DFT results

When trigonal SrScCoRuAg (No. 156) is calculated with r2SCAN, the formation energy is -0.1 eV per atom.
We ran r²SCAN+rVV10 on monoclinic Mg$_3$O$_2$(SeO$_3$) (No. 13) and found that its formation energy is -2.3 eV per atom.
When orthorhombic Si$_2$O$_3$S (No. 63) is calculated with r²SCAN+rVV10, the formation energy is -2.4 eV per atom.
We ran r2SCAN on monoclinic CaIr$_2$O$_5$ (No. 11) and found that its formation energy is -1.5 eV per atom.
When orthorhombic Sr$_2$FeAuS$_4$ (No. 25) is calculated with r2SCAN, the formation energy is -1.4 eV per atom.
We ran r²SCAN+rVV10 on MgCoCuZn2As3 (C2/m) and found that its formation energy is -0.3 eV per atom.
We ran r2SCAN on orthorhombic Y$_2$Pt$_3$Si (No. 26) (spin-paired calculation) and found that its formation energy is -1.3 eV per atom.
When cubic Ni$_6$PdPt (No. 225) is calculated with r2SCAN, the formation energy is 0.0 eV per atom.